Calculated properties

hydroxylated rutile-SnO2(110) carrying 4.7 terminal OH nm⁻² and 4.7 bridging OH nm⁻², reaction O-ZnEt* + H2O → O-Zn(OH)* + C2H6 (co-reactant's ligand exchange; following O-H* + ZnEt2 → O-ZnEt* + C2H6; the grafted Zn is bonded to one O and one OH of the surface), 1.29 nm² surface cell
functional: r²SCAN+rVV10
remark: this method missed its lab check on barriers; a lower path may exist; sensitive to the slab's thickness
activation barrier (from the adsorbed state): 1.11 eV
transition-state energy (relative to the separated reactants): 0.20 eV